Computed values

| Formula | Case | Method | Remark | ¹⁷O QCC (C_Q) [MHz] |
|---|---|---|---|---|
| a-InGaZnO4 at a low density of 5.53 g/cm³ | O atom (bonded to 1 In, 1 Ga and 2 Zn; 3.21 Å from the defect) at an O vacancy holding two H (charge +2; as one H on metal and a hydroxyl; the missing O was bonded to 3 In and 1 Ga; nearest metals Ga at 1.9 Å, In at 2.3 Å, In at 2.4 Å, In at 2.6 Å and In at 3.5 Å) | LAK on r2SCAN geometries | such values missed their lab check; a learned potential made the glass; includes a lasting rearrangement of the glass | 1.61 |